We ran optB88-vdW on Se on the C site (Se_{C}) in tetragonal YC₂ (I4/mmm) (1/16 substitution) and found that its mean density of states in a window of roughly ±0.4 eV centred on E_F is 0.254 states/eV per atom.
We ran HSE06 hybrid DFT on Si on the Ge site (Si_{Ge}) (next to 1 Ni, 3 Ru and 5 Ti) in Ti₂RuNiGe₂ (Pmn2₁) (1/8 substitution) and found that its mean density of states in a window of roughly ±0.4 eV centred on E_F is 0.471 states/eV per atom.
When Y3IrPd2Al3 (P31m) is calculated with r2SCAN meta-GGA, the mean density of states in a window of roughly ±0.4 eV centred on E_F is 0.650 states/eV per atom.
We ran r2SCAN meta-GGA on Fe₆CoPt (P4/mmm) and found that its mean density of states in a window of roughly ±0.4 eV centred on E_F is 0.465 states/eV per atom, its spin polarisation in the vicinity of the Fermi level is -45.89 % and its maximum local spin moment is 2.985 Bohr magnetons.
We ran HSE12s on neutral Si on the Cu site (Si_{Cu}) in ordered Zr₀.₅Ti₀.₅CuSi₂ (P4mm) (calculated in a cell of 32 atoms) and found that its mean density of states in a window of roughly ±0.4 eV centred on E_F is 0.205 states/eV per atom.
We ran DFT (PBEsol) on Bi on the Mo site (Bi_{Mo}) (next to 6 Se) in a sheet of NbMo₂Se₄Te₂ (1/6 substitution) and found that its mean density of states in a window of roughly ±0.4 eV centred on E_F is 0.441 states/eV per atom.
We ran DFT (PBEsol) on Ti₆CuGa₂ (P-62m) and found that its mean density of states in a window of roughly ±0.4 eV centred on E_F is 1.148 states/eV per atom.
We ran DFT (PBEsol) on In substituting for Ge in SnCoGe (F-43m) (1 in 8) and found that its mean density of states in a window of roughly ±0.4 eV centred on E_F is 0.626 states/eV per atom.
When ScZrP₂ (R-3m) is calculated with DFT (PBEsol), the mean density of states in a window of roughly ±0.4 eV centred on E_F is 0.346 states/eV per atom.
When a neutral Ag vacancy in RuAg2Zn5 (Fmmm) (32-atom cell) is calculated with DFT (PBEsol), the mean density of states in a window of roughly ±0.4 eV centred on E_F is 0.363 states/eV per atom.
We ran HSE06 hybrid DFT on Ba on the Ta site (Ba_{Ta}) in theta-TaN (1/18 substitution) and found that its mean density of states in a window of roughly ±0.4 eV centred on E_F is 0.160 states/eV per atom.
When Lu on the Y site (Lu_{Y}) in Mg₂Y (I4₁/amd) (1/8 substitution) is calculated with vdW-DF2, the mean density of states in a window of roughly ±0.4 eV centred on E_F is 0.979 states/eV per atom.